Computed values

| formula | symmetry | system | theory | remark | H − H$_{ZB}$ [meV per atom] |
|---|---|---|---|---|---|
| wurtzite SiGe | - | at 4 GPa | PET-OMat-S (machine-learned potential) | - | 6.39 |
| SnGe | P63/mmc | at 6 GPa | revPBE | doubtful | -9.26 |